DFT results

Ge₃Sc₅ (P6₃/mcm) by DFT-r2SCAN → elongation of the equilibrium crystal shape 1, flatness of the equilibrium crystal habit 1.26, Wulff area fraction of the main facet family 28 %, mean specific surface energy of the Wulff polyhedron 1.514 J/m², formation energy of a 5-nanometer particle -0.683 eV/atom, sphericity of the Wulff shape 0.97
Ag₂BaTe₂ (Pnma) by r2SCAN+rVV10 (remark: with most of the surface rearranged) → elongation of the equilibrium crystal shape 1.1, flatness of the equilibrium crystal habit 1.083, Wulff area fraction of the main facet family 40 %, mean specific surface energy of the Wulff polyhedron 0.56 J/m², formation energy of a 5-nanometer particle -0.784 eV/atom, sphericity of the Wulff shape 0.94